Task: estimate the HSE06 result for K6Mg3As4S16 (I-43d).
Answer: net magnetic moment μ 0.00 μ_B/atom

Task: estimate the r2SCAN result for Cu3Pd2PtO6 (Pmna).
Answer: density 8.26 g/cm3, energy above the convex hull of competing phases -1 meV/atom and cohesive energy of the solid 4.25 eV per atom

Task: estimate the HSE06 result for IrV3O9 (C2/c).
Answer: BTE-calculated κ_latt in the direction of easiest heat flow at room temperature (DFT-HSE06) 1.81 W m-1 K-1

Task: estimate the r2SCAN result for Li4PdH5 (I4/m).
Answer: density 2.89 g/cm3, cohesive energy of the solid 2.59 eV per atom and DOS at the Fermi level 0.162 per eV per atom

Task: estimate the r²SCAN+rVV10 result for Li15Mg9Pd11AgSn12 (P3m1).
Answer: lowest plasma energy ħω_p over all polarisations 5.55 eV, plasma frequency anisotropy ω_p,mid/ω_p,max along the principal axes 1, flat-surface solar absorptance 31 %, visible light transmittance of a film 10 nm thick 84 %, plasmonic quality factor −ε_1/ε_2 at 633 nm 2.50 and optical reflectance for 633 nm light 73 %

Q: What does PBEsol, with HSE06's band energies give for ilmenite-type calcium stannate (carriers: electrons)?
A: The acoustic phonon contribution to electron resistivity (to the nearest 5%) is 0.00 % and the HSE06 electron DOS effective mass is 0.39 m_0.

Task: estimate the r2SCAN result for the (100) surface plane of La13Bi11O24Se12 (Amm2).
Answer: surface energy 0.93 J m⁻²

Task: estimate the r2SCAN result for Al4Ti3SnTa2Nb2O24 (Pm).
Answer: density 5.73 g/cm3, energy above the convex hull of competing phases 34 meV/atom and cohesive energy of the solid 6.61 eV per atom

Q: What does r2SCAN give for KZnAs (P63/mmc) (temperature: 300)?
A: The κ_L along the highest-κ direction at room temperature (r2SCAN, BTE) is 5.29 W m-1 K-1, the isotropic average of the lattice thermal conductivity tensor at room temperature without isotopic disorder (phonon Boltzmann equation, r2SCAN meta-GGA) is 4.09 W m-1 K-1, the four-phonon scattering rate of heat-carrying phonons normalized to their total rate at room temperature (Boltzmann equation, r2SCAN functional) is 16.5 %, the phonon mean free path at which the normalized cumulative κ_L reaches 0.5 (BTE with r2SCAN, T = 300 K) is 25.0 nm, the κ_ph,a (300 K, r2SCAN BTE) is 5.29 W m-1 K-1 and the lattice contribution to the thermal conductivity along b at room temperature (Boltzmann transport, r2SCAN meta-GGA) is 5.29 W m-1 K-1.

Q: What does r2SCAN give for ordered Cu3Ge0.5Si0.5 (Fm-3m)?
A: The incompressibility is 153 GPa.

Task: estimate the r2SCAN result for the (11-20) surface plane of Mg2ZrTa2O9 (R-3c).
Answer: surface energy 1.28 J m⁻²

Task: estimate the revTPSS result for ScMn2Co4Ga (P4/mmm).
Answer: density 7.99 g/cm3 and DOS at the Fermi level 0.45 per eV per atom